[HSE06 hybrid DFT] ordered Hf₀.₇₅Zr₀.₂₅C [P-6m2] (remark: doubtful: it includes the strain energy of another functional's geometry): formation energy from the elements = -0.82 eV atom⁻¹
[DFT-LDA] As1 Ga1 S1 Zn1 [R3m]: formation energy from the elements = -0.59 eV atom⁻¹